First-principles data

La$_2$Zr$_2$S$_7$ (space group Fd$\bar{3}$m) was studied in HSE, where its ρ$_{calc}$ equals 4.184 g cm⁻³, its nearest-neighbor distance averaged over all atoms equals 2.616 Å, its lattice parameter along the a axis equals 12.95 Å and its mean first-shell distance ⟨R⟩ for the S site equals 2.610 Å.
Sn$_3$Pb$_3$STe$_5$ (space group Cm) was studied in HSE, where its computed E$_g$ equals 0.44 eV.